Computed values

amorphous Al2O3 with 7.2 OH per nm², O atom (in C2H4O; bonded to C, and to 2 Al of the surface) of reacted MeCHO (bonded to the surface, from which H2O came loose), coverage 0.90 per nm²; r2SCAN ΔSCF on r2SCAN+rVV10 geometries (remark: one small patch, and a learned potential made the glass; the surface is metastable, as it has a lower form; other products may be lower); O 1s BE (vs. E_vac of the adsorbate-free surface, one-point calibration to experiment): 536.96 eV; XPS chemical shift of O 1s from the substrate component: 0.93 eV; initial-state O 1s chemical shift referenced to the substrate signal: 0.97 eV; relaxation contribution to the O 1s chemical shift with respect to the substrate peak: -0.04 eV
bare Rh(111) slab, O atom (in C4O4W; bonded to C, and to Rh of the surface) of reacted W(CO)6 (split into C4O4W (on Rh) and 2 × CO (on Rh)), θ = 1.01 nm⁻²; RPBE ΔSCF on r2SCAN+rVV10 geometries (remark: its lab check passed, but had no case like this; other products may be lower); oxygen 1s electron binding energy below the Fermi level after calibration against a single experimental peak: 531.10 eV
adsorbate-free (111) surface of CoSi2 with Si/Co/Si as its top three atomic layers, O atom (bonded to 2 Si of the surface) of reacted N2O (split into N2 (on Co) and O (on Si)), θ = 0.91 nm⁻²; r2SCAN ΔSCF on r2SCAN+rVV10 geometries (remark: its lab check passed, but had no case like this; other products may be lower); oxygen 1s electron binding energy below the Fermi level after calibration against a single experimental peak: 530.28 eV
bare W(110) slab, O atom (bonded to 3 W of the surface) of reacted NO (split into N (on W) and O (on W)), θ = 0.88 nm⁻²; PBEsol ΔSCF on r2SCAN+rVV10 geometries (remark: its lab check passed, but had no case like this; other products may be lower); oxygen 1s electron binding energy below the Fermi level after calibration against a single experimental peak: 530.83 eV
(OH + H)/AlN(10-10) (one Al-OH bond per top Al, one N-H bond per top N), surface O atom (bonded to Al, and to Si of the adsorbate; level with the adsorbate-free surface's top heavy atom) beside the adsorbed product of the step O-H* + SiMe3(NMe2) → O-SiMe3* + HNMe2, θ = 1.08 nm⁻²; r2SCAN ΔSCF on r2SCAN+rVV10 geometries (remark: its lab check passed, but had no case like this; the surface is metastable, as it has a lower form; the product may have lower forms); O 1s BE (vs. E_vac of the adsorbate-free surface, one-point calibration to experiment): 535.68 eV
bare amorphous InGaZnO4 substrate, surface O atom (bonded to 2 Ga, and to Zn of the adsorbate; 0.3 Å below the adsorbate-free surface's top heavy atom) beside intact adsorbed ZnMe2, θ = 0.86 nm⁻²; r2SCAN ΔSCF on r2SCAN+rVV10 geometries (remark: its lab check passed, but had no case like this; one small patch, and a learned potential made the glass; at best metastable, as a reacted form is lower); O 1s BE (vs. E_vac of the adsorbate-free surface, one-point calibration to experiment): 536.52 eV; XPS chemical shift of O 1s from the substrate component: 0.49 eV; initial-state O 1s chemical shift referenced to the substrate signal: 0.32 eV; relaxation contribution to the O 1s chemical shift with respect to the substrate peak: 0.17 eV
TiN(001)/monoclinic HfO2(010)/TiN(001) capacitor with excess oxygen (3.7 atoms/nm²), O atom (bonded to 3 Hf at 2.08 to 2.27 Å; 2.3 Å from the defect's centre; 4.7 Å into the monoclinic HfO2(010) from the electrode's outer plane) at an O vacancy (4.3 Å into the monoclinic HfO2(010) from the electrode's outer plane) in a stack; PBEsol ΔSCF on r2SCAN geometries (remark: atoms' shifts narrowly missed their lab check; one small model of the interface; includes a wider rearrangement of the stack; the oxide's binding energies are probably too high); O 1s CEBE (zero at EF, scale calibrated to one measured line): 530.93 eV
amorphous SiO2 with 4.1 OH groups/nm², surface O atom (bonded to Si, and to Si of the adsorbate; 0.4 Å below the adsorbate-free surface's top heavy atom) beside the adsorbed product of the step O-H* + SiMe3(NEt2) → O-SiMe2(NEt2)* + CH4, θ = 0.69 nm⁻²; HSE06 ΔSCF on r2SCAN+rVV10 geometries (remark: its lab check passed, but had no case like this; one small patch, and a learned potential made the glass; the surface is metastable, as it has a lower form; the product may have lower forms); O 1s BE (vs. E_vac of the adsorbate-free surface, one-point calibration to experiment): 537.67 eV; XPS chemical shift of O 1s from the substrate component: -0.50 eV
bare β-Ga2O3(010), surface O atom (bonded to 2 Ga, and to C of the adsorbate; 0.1 Å above the adsorbate-free surface's top heavy atom) beside reacted hexafluoroacetylacetone (enol) (split into C5HF6O2 (on Ga and O) and H (on O)), coverage 0.73 per nm²; PBEsol ΔSCF on r2SCAN+rVV10 geometries (remark: its lab check passed, but had no case like this; the surface is metastable, as it has a lower form; other products may be lower); O 1s BE (vs. E_vac of the adsorbate-free surface, one-point calibration to experiment): 537.35 eV; XPS chemical shift of O 1s from the substrate component: 0.92 eV
bare, unpassivated (-111) surface of the monoclinic polymorph of ZrO2, surface O atom (bonded to 2 Zr, and to C of the adsorbate; 0.1 Å above the adsorbate-free surface's top heavy atom) beside intact adsorbed Mo(CO)6, θ = 0.75 nm⁻²; HSE06 ΔSCF on r2SCAN+rVV10 geometries (remark: its lab check passed, but had no case like this); O 1s BE (vs. E_vac of the adsorbate-free surface, one-point calibration to experiment): 536.44 eV; XPS chemical shift of O 1s from the substrate component: 1.26 eV
amorphous Si3N4 with 4.3 NH2 and 4.3 NH per nm², O atom (bonded to O, and to N of the surface) of intact adsorbed O3, coverage 0.86 per nm²; PBEsol ΔSCF on r2SCAN+rVV10 geometries (remark: its lab check passed, but had no case like this; one small patch, and a learned potential made the glass; the surface is metastable, as it has a lower form; at best metastable, as a reacted form is lower; less sure, as electrons probably drifted into a level that the hole pulls down); O 1s BE (vs. E_vac of the adsorbate-free surface, one-point calibration to experiment): 537.37 eV
gaseous tris(tert-butoxy)(hydroxy)silane (Si(OH)(OtBu)3), O atom (bonded to C and Si; one of 3 alike), in the isolated-molecule limit; RPBE ΔSCF on r2SCAN+rVV10 geometries; O 1s core-electron binding energy (CEBE) relative to vacuum after calibration to a single measured line: 536.99 eV; ΔBE(O 1s) vs. gas-phase H2O (reference O bonded to 2 H): -2.91 eV
amorphous SiO2 capacitor with Ru(0001) electrodes and 1.1 excess O atoms per nm², O atom (bonded to 2 Si at 1.61 to 1.62 Å with an angle of 146°; 2.5 Å from the defect's centre; 3.5 Å into the amorphous SiO2 from the electrode's outer plane) at F on O's site (2.4 Å into the amorphous SiO2 from the electrode's outer plane) in a stack; PBEsol ΔSCF on r2SCAN geometries (remark: atoms' shifts narrowly missed their lab check; one small model of the interface; the oxide's binding energies are probably too high); O 1s CEBE (zero at EF, scale calibrated to one measured line): 532.75 eV
Ir(111), with a quarter layer of O in fcc hollows (2×2), surface O atom (bonded to 3 Ir; level with the surface's top heavy atom; one of 4 alike); RPBE ΔSCF on r2SCAN+rVV10 geometries; oxygen 1s electron binding energy below the Fermi level after calibration against a single experimental peak: 530.38 eV
bare, unpassivated (110) IrO2, surface O atom (bonded to 2 Ir; level with the surface's top heavy atom; one of 6 alike); r2SCAN ΔSCF on r2SCAN+rVV10 geometries (remark: its lab check passed, but had no case like this; the thin slab distorts); oxygen 1s electron binding energy below the Fermi level after calibration against a single experimental peak: 528.29 eV; XPS chemical shift of O 1s from the substrate component: -1.79 eV; initial-state O 1s chemical shift referenced to the substrate signal: -1.21 eV; relaxation contribution to the O 1s chemical shift with respect to the substrate peak: -0.58 eV
TiN(111), with a full layer of O in the places of the next N, and H on one O in three, O atom (bonded to Ru, and to Ti of the surface; one of 2 alike) of intact adsorbed RuO4, coverage 1.08 per nm²; RPBE ΔSCF on r2SCAN+rVV10 geometries (remark: its lab check passed, but had no case like this; an idealized termination; partly dissociated, with a bond stretched by over 18%; a bond of the surface opens); oxygen 1s electron binding energy below the Fermi level after calibration against a single experimental peak: 529.95 eV
bare, unpassivated (001) surface of the monoclinic polymorph of WO3, surface O atom (bonded to W; level with the surface's top heavy atom; one of 4 alike); r2SCAN ΔSCF on r2SCAN+rVV10 geometries (remark: its lab check passed, but had no case like this); O 1s core-electron binding energy (CEBE) relative to vacuum after calibration to a single measured line: 536.99 eV; XPS chemical shift of O 1s from the substrate component: 0.05 eV; initial-state O 1s chemical shift referenced to the substrate signal: 0.02 eV; relaxation contribution to the O 1s chemical shift with respect to the substrate peak: 0.03 eV
amorphous SiO2 capacitor with Mo(110) electrodes and 1.8 excess O atoms per nm², O atom (bonded to 2 Si at 1.64 to 1.70 Å with an angle of 102°; 3.6 Å from the defect's centre; 3.2 Å into the amorphous SiO2 from the electrode's outer plane) at Cl on O's site (2.0 Å into the amorphous SiO2 from the electrode's outer plane) in a stack; PBEsol ΔSCF on r2SCAN geometries (remark: atoms' shifts narrowly missed their lab check; one small model of the interface; the stack has a lower, rebuilt form; includes a wider rearrangement of the stack; atoms move off their sites; a final state screened by an electron from the metal, up to 1 eV under the poorly screened one; the oxide's binding energies are probably too high); O 1s CEBE (zero at EF, scale calibrated to one measured line): 531.07 eV
gaseous pentaethoxoniobium (Nb(OEt)5), O atom (bonded to C and Nb; one of 5 alike), isolated molecule; HSE06 ΔSCF on r2SCAN+rVV10 geometries (remark: its lab check passed, but lacked some of these elements); O 1s core-electron binding energy (CEBE) relative to vacuum after calibration to a single measured line: 536.48 eV; ΔBE(O 1s) vs. gas-phase H2O (reference O bonded to 2 H): -3.42 eV
hydroxylated (0001) surface of wurtzite ZnO with 5.6 bridging OH groups per nm², surface O atom (bonded to H and Zn, and to In of the adsorbate; donating an H bond to O; 0.6 Å above the adsorbate-free surface's top heavy atom) beside the adsorbed product of the step O-InMe2* + H2O → O-InMe(OH)* + CH4 (earlier: InMe3 binds at O-H and loses Me as CH4), θ = 0.92 nm⁻²; HSE06 ΔSCF on r2SCAN+rVV10 geometries (remark: its lab check passed, but had no case like this; the slab has an unscreened polarization field; the slab's own field lowers the top's lines by roughly 0.2 eV against the substrate's; the product may have lower forms); O 1s BE (vs. E_vac of the adsorbate-free surface, one-point calibration to experiment): 534.48 eV; XPS chemical shift of O 1s from the substrate component: 1.37 eV
Si(100)-(2×1), with one OH and one H on each dimer, and every OH on the same side of the row, surface O atom (bonded to H and Si, and to Hf of the adsorbate; donating an H bond to O; level with the adsorbate-free surface's top heavy atom) beside intact adsorbed HfI4, coverage 0.85 per nm²; r2SCAN ΔSCF on r2SCAN+rVV10 geometries (remark: its lab check passed, but had no case like this); O 1s BE (vs. E_vac of the adsorbate-free surface, one-point calibration to experiment): 537.41 eV
distorted form of the adsorbate-free c-TaN(100) surface, O atom (bonded to C, and to Ta of the surface; accepting an H bond from O) of intact adsorbed hexafluoroacetylacetone (enol), θ = 0.65 nm⁻²; RPBE ΔSCF on r2SCAN+rVV10 geometries (remark: its lab check passed, but had no case like this; the thin slab distorts; the surface is metastable, as it has a lower form; the slab is probably too thin, so it may be 0.4 eV off); oxygen 1s electron binding energy below the Fermi level after calibration against a single experimental peak: 531.90 eV
hydroxylated monoclinic HfO2(-111), with 2.3 terminal OH and 2.3 bridging OH per nm², O atom (bonded to C, and to Hf of the surface; one of 2 alike) of intact adsorbed tricarbonyl(2,3-dimethylbutadiene)ruthenium, coverage 0.76 per nm²; HSE06 ΔSCF on r2SCAN+rVV10 geometries (remark: its lab check passed, but had no case like this); O 1s BE (vs. E_vac of the adsorbate-free surface, one-point calibration to experiment): 539.23 eV; XPS chemical shift of O 1s from the substrate component: 4.04 eV
amorphous ZrO2 film on amorphous SiO2, mean line of the regular O atoms inside the amorphous ZrO2 in a stack; r2SCAN ΔSCF on HSE06 geometries (remark: one small model of the interface); O 1s BE vs. amorphous ZrO2 VBM (calibrated to one measured line): 528.03 eV
Al2O3 (amorphous) on Ga2O3(-201) (β phase), mean line of the regular O atoms inside the amorphous Al2O3 in a stack; HSE06 ΔSCF (remark: one small model of the interface; the glass has partly ordered; includes this model's interface dipole); core-level O 1s binding energy (from the valence band maximum of β-Ga2O3, calibrated to one measured line): 527.76 eV
bare (010) surface of NiSi (space group Pnma, b < a and b < c), O atom (bonded to C, and to Si of the surface; O-C 1.26 Å, O-surface Si 1.81 Å) of intact adsorbed Mo(CO)6, θ = 0.89 nm⁻²; PBEsol ΔSCF on r2SCAN+rVV10 geometries (remark: its lab check passed, but had no case like this; the thin slab distorts; the surface is metastable, as it has a lower form; at best metastable, as a reacted form is lower; a bond of the surface opens); oxygen 1s electron binding energy below the Fermi level after calibration against a single experimental peak: 532.56 eV
bare Ta(110) slab, O atom (in CH3O; bonded to C, and to 3 Ta of the surface) of reacted MeOH (split into CH3O (on Ta) and H (on Ta)), θ = 0.81 nm⁻²; RPBE ΔSCF on r2SCAN+rVV10 geometries (remark: other products may be lower); oxygen 1s electron binding energy below the Fermi level after calibration against a single experimental peak: 532.48 eV
Ru(0001), with a quarter layer of O in hcp hollows (2×2), surface O atom (bonded to 2 Ru, and to Si of the adsorbate; 0.6 Å above the adsorbate-free surface's top heavy atom) beside reacted SiH2Cl2 (split into ClHSi (on O and Ru), H (on Ru) and Cl (on Ru)), coverage 0.99 per nm²; RPBE ΔSCF on r2SCAN+rVV10 geometries (remark: its lab check passed, but had no case like this; other products may be lower); oxygen 1s electron binding energy below the Fermi level after calibration against a single experimental peak: 530.06 eV
Mo(110)-(2×1)-O (θ = 1/2, 3-fold hollow sites), O atom (bonded to C; O-C 1.13 Å) of intact adsorbed Mo(CO)6, θ = 0.89 nm⁻²; RPBE ΔSCF on r2SCAN+rVV10 geometries (remark: its lab check passed, but had no case like this; at best metastable, as a reacted form is lower); oxygen 1s electron binding energy below the Fermi level after calibration against a single experimental peak: 533.00 eV
amorphous Al2O3 capacitor with W(110) electrodes and 6.2 excess O atoms per nm², O atom (bonded to 1 Al at 1.74 Å and 3 W at 2.03 to 2.41 Å; 1.2 Å outside the electrode's outer plane) in a stack; r2SCAN ΔSCF (remark: atoms' shifts narrowly missed their lab check; one small model of the interface; the stack has a lower, rebuilt form; the oxide's binding energies are probably too high); O 1s CEBE (zero at EF, scale calibrated to one measured line): 531.44 eV
monoclinic HfO2(010) between Mo(110) electrodes with 5.6 more O per nm², O atom (bonded to 1 Mo at 2.02 Å and 2 Hf at 2.04 to 2.05 Å; 1.9 Å into the monoclinic HfO2(010) from the electrode's outer plane) in a stack; r2SCAN ΔSCF (remark: atoms' shifts narrowly missed their lab check; one small model of the interface; the oxide's binding energies are probably too high); O 1s CEBE (zero at EF, scale calibrated to one measured line): 530.47 eV
gaseous tricarbonyl(nitrosyl)cobalt (Co(CO)3(NO)), O atom (bonded to C; one of 3 alike), in the isolated-molecule limit; r2SCAN ΔSCF on r2SCAN+rVV10 geometries; O 1s core-electron binding energy (CEBE) relative to vacuum after calibration to a single measured line: 540.08 eV; ΔBE(O 1s) vs. gas-phase H2O (reference O bonded to 2 H): 0.18 eV; initial-state component of the O 1s binding energy shift with respect to O coordinated by 2 H atoms in gaseous H2O: 2.45 eV; electronic relaxation part of the oxygen 1s XPS shift, referenced to O attached to 2 H in H2O vapour: -2.27 eV